First-principles data

compound & space group & case & theory & remark & isotropic ⁶⁹Ga hyperfine coupling a [MHz] & axial ⁶⁹Ga hyperfine coupling b (A∥ = a + 2b) [MHz] \\
\hline
alpha-gallium mononitride & - & Ca–In defect pair (Ca$_{Ga}$–In$_{Ga}$), charge +1, spin 1, about Cs symmetry, nucleus: Ga with 4 N at 1.93 to 1.95 Å, 4.67 Å from the atom with the most spin, mean of 2 alike & hybrid DFT (HSE06) & the isotropic part lacks core polarization & -5.53 & 1.62 \\
monoclinic gallium sesquioxide & - & S–vacancy defect pair (S$_{O}$–V$_{Ga}$), charge 0, spin 1/2, on the Ga site with 4 O at a mean 1.84 Å and the O site with 3 Ga at a mean 1.87 Å, about C1 symmetry, nucleus: Ga with 3 O at 1.83 to 1.87 Å and 1 S at 2.30 Å, 2.3 Å from the atom with the most spin & hybrid DFT (HSE06) & a lower, rearranged state exists; the isotropic part lacks core polarization & -69.2 & 3.08 \\
zinc-blende gallium monoarsenide & #216 & Ti substituting for Ga (Ti$_{Ga}$), charge 0, spin 1/2, about D2d symmetry, nucleus: Ga with 4 As at 2.45 to 2.46 Å, 4.04 Å from the atom with the most spin, mean of 8 alike & PBEsol on HSE06 geometries & a mean over unlike nuclei or directions; another electronic state than HSE06's; the isotropic part lacks core polarization & 59.3 & 0.74 \\
zinc-blende gallium monophosphide & #216 & Zn–H defect pair (Zn$_{Ga}$–H$_{i}$), charge -1, spin 1/2, about Cs symmetry, nucleus: Ga with 4 P at 2.34 to 2.37 Å and 1 H at 2.54 Å, 3.85 Å from the atom with the most spin, mean of 2 alike & DD-PBE0 on HSE06 geometries & this charge is never the stable one; the isotropic part lacks core polarization & 193 & 3.58 \\